First-principles data

1. NbS2Br2 (C2/m): an independent-particle absorption spectrum (r2SCAN+D4, shifted to HSE06's gap) absorption onset (α = 1 μm⁻¹) 2.86 eV, ε∞ (IPA) 5.93, calculated optical absorption edge minus bandgap 0.49 eV
2. RuPtIn2Sn2 (R-3m): r²SCAN density 9.80 g/cm³, energy relative to competing phases 73 meV atom⁻¹, atomization energy per atom 4.19 eV per atom, density of states at the Fermi energy 0.58 per eV per atom
3. InSiHS (P-3m1): a fit to the RPA's screening (on r2SCAN's bands) screening wave vector 1.17 Å⁻¹
4. ZnGa2P4 (P21), temperature: 300, carriers: holes, doping: 19: r²SCAN P-wave modulus M as provided to AMSET 144 GPa